Calculations on the (010) surface of Mg5VO6 [C2/m] (4.5 Å film) with HSEsol (remark: doubtful: the k-mesh, or the interpolation on it, may be too coarse) yield a WF of 2.89 eV.
Calculations on a (010) slab of NbPd2 [Immm, #71] (7.8 Å film) with r2SCAN yield a WF of 4.35 eV.
Calculations on a (100) slab of ZrTaSi [P4/nmm, #129] (3.8 Å film) with LDA yield a WF of 4.01 eV.
Calculations on a (11-20) slab of MgPt2Zn2Ga2 [R-3m, #166] (8.6 Å film) with PBEsol yield a WF of 4.53 eV.
Calculations on a (101) slab of La3Ti2N6 [I4/mmm, #139] (7.7 Å film) with PBEsol yield a WF of 4.04 eV.
With PBEsol, we obtain for a (100) slab of Ru3Ga2Al [Cmmm, #65] (6.3 Å film) a WF of 4.77 eV.
With r2SCAN+D3(BJ)+SOC, we obtain for a (100) slab of PtCu3 [I4/mmm, #139] (7.4 Å film) a WF of 4.82 eV.
With MVS, we obtain for the (110) surface of ScPdCuSn [F-43m] (6.8 Å film) a WF of 4.19 eV.
With HSE06, we obtain for the (100) surface of LaGaAl3 [I4mm] (6.4 Å film) a WF of 4.02 eV.
Calculations on a (001) slab of SiSn [Fmmm, #69] (16.4 Å film, hydrogen-capped) with PBEsol yield a WF of 4.06 eV.
With r2SCAN, we obtain for a (11-20) slab of CaLaPd4Ga2 [P-6m2, #187] (6.5 Å film) a WF of 3.52 eV.
With HSE06, we obtain for a (001) slab of bct tin [I4/mmm, #139] (16.9 Å film) a WF of 4.09 eV. Measurements on Sn (phase not stated) find a work function of 4.42 eV (polycrystal, less well substantiated, contact potential difference).
Calculations on a (110) slab of L21 ScNi2Al (4.2 Å film) with HSE06 yield a WF of 3.40 eV.
With r2SCAN, we obtain for a (10-10) slab of Fe2Ge [P-62m, #189] (5.7 Å film) a WF of 4.64 eV.
Calculations on a (110) slab of Ru2CoCuAl4 [P4mm, #99] (4.2 Å film) with PBEsol yield a WF of 4.77 eV.
Calculations on a (101) slab of AgSn4 [P4/nbm, #125] (8.8 Å film) with r2SCAN yield a WF of 4.18 eV.